Calculated properties

Compound & System & Functional & Remark & Result \\
\hline
(101)-oriented alpha-cristobalite SiO2 with 4.9 Q3 Si-OH surface sites per nm² & band of the O-H stretch of hydrogen-bonded OH bonded to Ge (the higher in wavenumber of 2 such; one mode per cell) at the reacting site after the step Ge-O-H* + Hf(NMe2)4 → Ge-O-Hf(NMe2)3* + HNMe2 (earlier: GeCl4 binds at O-H and loses Cl as HCl, then H2O replaces the grafted group's Cl with OH, releasing HCl (three times)), 1.6 nm² supercell & rev-vdW-DF2 & the product may have lower forms & mean length of the stretching bonds 0.996 Å \\
amorphous InGaZnO4 with 6.9 OH/nm² & band of the Si-H stretch of SiH2 bonded to two O (the higher in wavenumber of 2 such; one mode per cell) at the reacting site after the step O-H* + O-SiH2(NHtBu)* → (O)2SiH2* + tBuNH2 (earlier: SiH2(NHtBu)2 binds at O-H and loses NHtBu as tBuNH2), 1.2 nm² supercell & r2SCAN+rVV10 & one small patch, and a learned potential made the glass; the product may have lower forms & mean length of the stretching bonds 1.483 Å; Cartesian force constant between the bond's two atoms (along the bond) 16.4 eV/Å² \\
β-Si3N4(10-10) with 4.5 NH2 and 4.5 NH per nm² & band of the Si-N stretch of NH2 bonded to Si (3 modes per cell), 1.3 nm² cell & r2SCAN+rVV10 & - & mean length of the stretching bonds 1.729 Å; Cartesian force constant between the bond's two atoms (along the bond) 19.8 eV/Å²; share of the named motion in the band 67 % \\
clean Ru(0001) surface & band of the W-C stretch of C bonded to O and W (2 modes per cell) at the reacting site after the step W(CO)6 → W(CO)5* + CO*, 1.0 nm² supercell & PBEsol & the product may have lower forms & mean length of the stretching bonds 2.043 Å \\